{"formula": "a free-standing (110) film of 6 cation layers cut from rutile (P42/mnm) TiO2", "case": "2×1 cell, bare, doped with 1 Be for Ti and 1 O vacancy per 38 Å² cell, dopants in the second cation layer", "xc": "r2SCAN+rVV10", "remark": "not checked against measurements", "avg. effective CN of Be": 2.9, "mean Be–ligand bond length [Å]": 1.551, "average Bader effective charge of Be [e]": 1.73, "shortest Be–V_O distance [Å]": 2.54, "mean Δ(bond vector) far from dopants [Å]": 0.01}